Computed values

Task: estimate the DFT-r2SCAN result for Ac2Hf2O5S2 (I4/mmm).
Answer: bulk modulus K 123 GPa

Q: What does DFT-r2SCAN give for Hf2Co2SnSb (P-4m2)?
A: The bulk modulus K is 142 GPa.

Q: What does DFT-r2SCAN give for Fe7Ga5Al19 (Pm)?
A: The bulk modulus K is 134 GPa.

Q: What does DFT-r2SCAN give for MnRu4Ga2Ge6 (I4122)?
A: The bulk modulus K is 154 GPa.